First-principles data

According to PBEsol on HSE06 geometries, the Ca_Zr–Cl_O center in baddeleyite (zirconium dioxide) (charge 0, spin 1/2, on the O site with 3 Zr at a mean 2.09 Å, about C1 symmetry, nucleus: Zr with 7 O at 2.06 to 2.24 Å, 2.22 Å from the atom with the most spin) (remark: this charge is never the stable one) has a ⁹¹Zr nuclear quadrupole coupling constant (NQCC) of -27.3 MHz and a net spin within the atom's Voronoi cell of -0.007 electrons. According to DD-PBE0 on HSE06 geometries, the C_O–C_O center in HZO (Pc, monoclinic) (polar orthorhombic phase, Hf and Zr in alternate (001) planes, charge +1, spin 1/2, on the O site with 2 Hf and 2 Zr at a mean 2.19 Å and the O site with 2 Hf and 2 Zr at a mean 2.19 Å, about C1 symmetry, nucleus: Zr with 5 O at 2.04 to 2.25 Å and 2 C at 2.24 to 2.27 Å, 2.24 Å from the atom with the most spin) (remark: not checked against measurements; this charge is never the stable one; the sign means little, as η is near 1) has a ⁹¹Zr nuclear quadrupole coupling constant (NQCC) of 32.5 MHz.